Simulation summary

## Mo in Im-3m, pair of substitutional copper (replacing molybdenum) and interstitial boron atoms, 108-site supercell, 2.05 Å apart, sharing 2 host neighbours, B beside 4 Mo
r2SCAN results
remark: not checked against measurements; the interaction reaches far, so further shells and periodic images may matter
binding energy (positive if they attract): 0.001 eV